Calculated properties

Calculations on the (311) surface of fluorite-type PtSn2 in Fm-3m (5.8 Å film) with PET-OMAD-S (machine-learned potential) yield a surface energy of 0.89 J/m².
With DFT-r2SCAN, we obtain for the (100) surface of CdZn3O4 in I-42m (11.7 Å film) a surface energy of 2.05 J/m².
With optB88-vdW, we obtain for a (0 1 0) slab of orthorhombic V₅Si in Cmmm (d_slab = 18.3 Å) (remark: doubtful: it includes the strain energy of another functional's geometry) a surface energy of 3.14 J/m².
With DFT-PBEsol, we obtain for the (110) surface of Ti6N5 in C2/m (8.5 Å film) a surface energy of 2.75 J/m².
With PET-OMAD-S (machine-learned potential), we obtain for a (112̄0) slab of rhombohedral V₂Ru₃Ge₂ in R3m (d_slab = 10.4 Å) a surface energy of 2.16 J/m².
Calculations on a (1 0 1) slab of tetragonal TiNi₂Si₃ in I4/mmm (d_slab = 3.7 Å) with DFT-HSE06 (remark: doubtful: it includes the strain energy of another functional's geometry) yield a surface energy of 2.02 J/m².
Calculations on the (110) surface of CuMoO4 in Cmcm (9.6 Å film) with PET-OMat-S (machine-learned potential) yield a surface energy of 1.78 J/m².
Calculations on a (112̄0) slab of hexagonal TaNb₂VN₄ in P6̄m2 (d_slab = 5.8 Å) with DFT-PBEsol yield a surface energy of 3.14 J/m².
With DFT-r2SCAN, we obtain for a (1 0 0) slab of tetragonal Sr₂Ca₂SbBiO in I4mm (d_slab = 4.8 Å) a surface energy of 0.79 J/m².
With DFT-r2SCAN, we obtain for a (3 1 1) slab of L12 Fe₃Pt (d_slab = 6.6 Å) a surface energy of 2.29 J/m².
Calculations on a (1 1 0) slab of monoclinic CrFeSb₄ in P2/m (d_slab = 11.1 Å) with PET-OMat-S (machine-learned potential) yield a surface energy of 0.65 J/m².
With vdW-DF-C09, we obtain for a (112̄0) slab of rhombohedral ordered Cd₀.₈Zn₀.₂O in R3m (d_slab = 7.0 Å) (remark: doubtful: it includes the strain energy of another functional's geometry) a surface energy of 1.08 J/m².